Calculated properties

Compound & Space group & Theory & Result \\
\hline
MnCoFe3Ni3 & I4mm & PBEsol & energy of formation 0.0 eV/atom \\
Fe$_{3}$Si$_{4}$ & C2/m, monoclinic & HSE06 & density of states within about 0.2 eV of the Fermi level 0.199 states/eV per atom; spin polarisation near the Fermi level 22.85 %; largest spin moment on one atom 2.383 μB \\